Task: estimate the optB88-vdW result for the neutral point defect v(Si) in SnGe3Si2N8 (space group R-3m) (56 atoms per supercell) (remark: doubtful: the moment doesn't fit the electron count, so bands are partly filled on this k-mesh).
Answer: total spin magnetic moment of the cell 3.444 μB and largest on-site spin moment 0.476 μB

Q: What does r2SCAN give for the neutral point defect v(Si) in Sn2GeSi3N8 (space group R3m) (28 atoms per supercell) (remark: doubtful)?
A: The total spin magnetic moment of the cell is 4 μB.

Q: What does r²SCAN+D3(BJ)-ATM give for the point defect N(O) in Cs2TeO2F4 (space group C2/m) (sublattice concentration 1/8)?
A: The total spin magnetic moment of the cell is 1 μB and the largest on-site spin moment is 0.727 μB.

Q: What does r2SCAN give for the point defect Tl(Cd) (next to 4 Se) in Mg2Cd2Se3Te (space group Cm) (sublattice concentration 1/8)?
A: The total spin magnetic moment of the cell is 1 μB and the largest on-site spin moment is 0.191 μB.

Task: estimate the PBEsol result for the neutral point defect v(Mg) (site 2 of 2) in Mg4SnSiO8 (space group P3m1) (42 atoms per supercell).
Answer: total spin magnetic moment of the cell 2 μB and largest on-site spin moment 0.378 μB

Q: What does r2SCAN give for the point defect Si(Ge) in D03 Fe3Ge (sublattice concentration 1/8) (remark: doubtful)?
A: The total spin magnetic moment of the cell is 56.23 μB.

Q: What does rVV10 give for Si substituting for Bi (site 1 of 3) in Bi3InSe6 (space group Cm) (1 in 9) (remark: doubtful: the moment doesn't fit the electron count, so bands are partly filled on this k-mesh)?
A: The total spin magnetic moment of the cell is 0.556 μB and the largest on-site spin moment is 0.117 μB.

Task: estimate the r2SCAN result for the point defect Ga(Sn) in cubic WSnO4 (sublattice concentration 1/4).
Answer: total spin magnetic moment of the cell 0.999 μB and largest on-site spin moment 0.448 μB

Q: What does PBEsol give for the neutral point defect v(Po) (site 2 of 2) in Cs3PoSe (space group P-6) (30 atoms per supercell) (remark: doubtful: the moment doesn't fit the electron count, so bands are partly filled on this k-mesh)?
A: The total spin magnetic moment of the cell is 0.936 μB and the largest on-site spin moment is 0.015 μB.

Q: What does r²SCAN+rVV10 give for Mn substituting for Co in CoSnF6 (space group R-3) (1 in 4)?
A: The total spin magnetic moment of the cell is 14 μB and the largest on-site spin moment is 4.411 μB.

Task: estimate the HLE17 result for the neutral point defect v(Cs) in Cs2K2HgAs2 (space group R-3m) (28 atoms per supercell) (remark: doubtful).
Answer: total spin magnetic moment of the cell 0.996 μB

Task: estimate the r²SCAN+rVV10 result for Pt substituting for Al (next to 1 C and 3 N) in Al6C3N2 (space group R-3m) (1 in 24) (remark: doubtful: the moment doesn't fit the electron count, so bands are partly filled on this k-mesh).
Answer: total spin magnetic moment of the cell 2.125 μB and largest on-site spin moment 0.782 μB